Simulation summary

[PBEsol+D3(BJ)] Cd6Se2TeS3 (P1): hole effective mass (harmonic mean over directions) = 0.228 m0
[r²SCAN] BaCaAg4S4 (C2/m): hole effective mass (harmonic mean over directions) = 0.522 m0, highest Γ-point phonon frequency of the simulation cell = 274.7 cm-1, ΔE_mix vs. P-3m1 CaAg2S2 and P-3m1 BaAg2S2 = 23.04 meV/atom
[TASK] MgGa2Se3Te (P1): hole effective mass (harmonic mean over directions) = 0.544 m0
[SCAN+rVV10] RbAlSiO4 (I-4) (remark: doubtful): hole effective mass (harmonic mean over directions) = 1.936 m0
[PBEsol] BaAgBiSeS2 (Pm) (remark: doubtful): hole effective mass (harmonic mean over directions) = 1.713 m0
[r²SCAN] HgZn3SeTeS2 (Pmm2) (remark: doubtful): hole effective mass (harmonic mean over directions) = 0.569 m0
[r²SCAN] strontium calcium sulfide SrCa3S4 (P4/mmm): hole effective mass (harmonic mean over directions) = 0.534 m0
[PBEsol] barium aluminum gallium selenide BaAlGaSe4 (Ama2): hole effective mass (harmonic mean over directions) = 0.637 m0, GH = 16.96 GPa, Young's modulus (Voigt–Reuss–Hill average) = 42.88 GPa, highest Γ-point phonon frequency of the simulation cell = 383.9 cm-1, ΔE_mix vs. Cccm BaGa2Se4 and Cccm BaAl2Se4 = 1.108 meV/atom, Poisson's ratio (Hill) = 0.264